Calculated properties

r2SCAN meta-GGA gives LaMgCoGe2 in I-4m2, tetragonal an ωp of 1.71 eV, a Fermi-surface rms average of vF of 2.52 ×10⁵ m/s, a ρλ of 50.9 ×10⁻¹⁶ Ω m², a smallest intraband plasma frequency of 1.70 eV, a max. plasma freq. of 1.71 eV and a product of resistivity and electron mean free path along the most favourable axis of 50.0 ×10⁻¹⁶ Ω m². r2SCAN+rVV10 gives Cs3Sr2Br4Cl3 in Imm2, orthorhombic a ΔHf of -2.40 eV per atom.